DFT results

orthorhombic HOF in P212121 was studied in HSE06+D3 (remark: doubtful: two programs disagree under rVV10), where its lattice constant a equals 4.150 Å and its lattice constant c equals 6.051 Å. Within HSE06, monoclinic NaGeH in P21/m is found to have a computed smallest direct gap of 0.677 eV. tetragonal MnCoAl4 in P4/mmm was studied in HSE06, where its computed band gap equals 0.00 eV. Within PBEsol, tetragonal ordered Sn0.5Si0.5O2 in I-4 (at 5 GPa) is found to have a volume of 13.7 Å³ per atom. Within SevenNet-0 (machine-learned potential), cubic distrontium germanide in Fm-3m (remark: without LO-TO splitting) is found to have a highest zone-center phonon frequency of 96 cm⁻¹. hexagonal YPdP in P63/mmc (+3% biaxial strain in the (0001) plane) was studied in r²SCAN, where its volume equals 19.4 Å³ per atom. Within r²SCAN+SOC, hexagonal AlRh6Si4 in P-6m2 is found to have a formation energy of -0.76 eV per atom. Within PET-MAD-S 1.6 (machine-learned potential), monoclinic Sn5Pb3Si2 in Cm is found to have a volume of 33.6 Å³ per atom.